1. Al2B3As5 [Cm]: DFT (PBEsol) mean distance from As to its nearest neighbour 2.099 Å
2. Al2 As1 B2 In4 Sb7 [Amm2, orthorhombic]: DFT (r2SCAN) mean distance from As to its nearest neighbour 2.476 Å
3. Al4 As3 B1 Sb2 [Imm2, orthorhombic]: DFT (PBEsol) mean distance from As to its nearest neighbour 2.397 Å
4. As1 Bi2 Cl3 Cs4 [Cm, monoclinic]: DFT (r2SCAN) mean distance from As to its nearest neighbour 2.595 Å, mean distance from Bi to its nearest neighbour 2.595 Å